Computed values

FeCuZn [P4/nmm] by r2SCAN → largest atom-resolved magnetic moment 2.75 μ_B, saturation magnetisation μ_0M_s 0.00 T, absolute spin polarisation at the Fermi level 0.00 %, lowest energy among non-FM spin configurations, referenced to FM -23 meV per magnetic atom
Ti2Co5SiB2 [P4/mbm] by r2SCAN → largest atom-resolved magnetic moment 0.76 μ_B, saturation magnetisation μ_0M_s 0.29 T, absolute spin polarisation at the Fermi level 78 %, lowest energy among non-FM spin configurations, referenced to FM 10 meV per magnetic atom
W₂Mn₃Si [P6₃/mmc, #194] by r2SCAN → largest atom-resolved magnetic moment 1.90 μ_B, saturation magnetisation μ_0M_s 0.00 T, absolute spin polarisation at the Fermi level 0.00 %, lowest energy among non-FM spin configurations, referenced to FM -22 meV per magnetic atom
Fe₂Co₃Si [Cmmm, #65] by r2SCAN → largest atom-resolved magnetic moment 3.11 μ_B, saturation magnetisation μ_0M_s 1.86 T, absolute spin polarisation at the Fermi level 2 %, lowest energy among non-FM spin configurations, referenced to FM 165 meV per magnetic atom
AlVO₃ [R3c, #161] by r²SCAN+U → largest atom-resolved magnetic moment 1.56 μ_B, saturation magnetisation μ_0M_s 0.50 T, lowest energy among non-FM spin configurations, referenced to FM 8 meV per magnetic atom
SrCaCu(PO4)2 [Cm] by r²SCAN+U → largest atom-resolved magnetic moment 0.72 μ_B, saturation magnetisation μ_0M_s 0.00 T, lowest energy among non-FM spin configurations, referenced to FM -11 meV per magnetic atom
ZnRhF₆ [R3̄, #148] by r2SCAN (remark: the magnetic order is undecided) → largest atom-resolved magnetic moment 0.58 μ_B, saturation magnetisation μ_0M_s 0.12 T, lowest energy among non-FM spin configurations, referenced to FM 0.0 meV per magnetic atom
La5Mo4O16 [P1] by r²SCAN+U → largest atom-resolved magnetic moment 1.65 μ_B, saturation magnetisation μ_0M_s 0.10 T, lowest energy among non-FM spin configurations, referenced to FM -15 meV per magnetic atom
Nb2V2CoNi [Amm2] by r2SCAN → largest atom-resolved magnetic moment 1.06 μ_B, saturation magnetisation μ_0M_s 0.00 T, absolute spin polarisation at the Fermi level 0.00 %
Co₃(BO₃)(PO₄) [Cm, #8] by r²SCAN+U → largest atom-resolved magnetic moment 2.60 μ_B, saturation magnetisation μ_0M_s 0.00 T, lowest energy among non-FM spin configurations, referenced to FM -7 meV per magnetic atom
SrIr₂O₆ [P3̄1m, #162] by r2SCAN (remark: the magnetic order is undecided) → largest atom-resolved magnetic moment 0.72 μ_B, saturation magnetisation μ_0M_s 0.00 T
MnNb₂O₆ [Pbcn, #60] by r2SCAN → largest atom-resolved magnetic moment 4.11 μ_B, saturation magnetisation μ_0M_s 0.00 T, lowest energy among non-FM spin configurations, referenced to FM -3 meV per magnetic atom